DFT results

## AgTl2I3 [R-3, no. 148], point defect Br(I) (1-fold site), 1 in every 18 substituted
MACE-MPA-0 (machine-learned potential) results
substitution energy: -0.30 eV

## Nb3Mn2Ru [P4/mmm, no. 123], point defect Hf(Nb) (next to 8 Mn and 6 Nb), 1 in every 12 substituted
MS0 results
mean density of states in a window of roughly ±0.4 eV centred on E_F: 0.502 states/eV per atom

## ScZr5Rh6(010) surface [Cmmm, no. 65], 20.7 Å thick film
r²SCAN results
surface energy γ: 1.52 J/m2

## MgCdSSe [Pm, no. 6], point defect As(S) (next to 3 Cd and 1 Mg), 1 in every 8 substituted
HSE results
remark: doubtful: it includes the strain energy of another functional's geometry
substitution energy: 3.06 eV

## NaLiTiTeO6 [R3]
PBE0 results
calculated band-gap energy: 5.38 eV

## Fe4Ir4Mn4AlGa3 [P-43m, no. 215]
GGA-PBEsol results
formation enthalpy: -0.19 eV/atom

## Sr2CuGa(11-20) surface [R3m, no. 160], 6.5 Å thick film
HISS results
mean density of states in a window of roughly ±0.2 eV centred on E_F: 0.626 states/eV per atom

## IrBiSe(001) surface [P213, no. 198], 12.6 Å thick film
HSE12s+SOC results
CBM depth below vacuum: 4.24 eV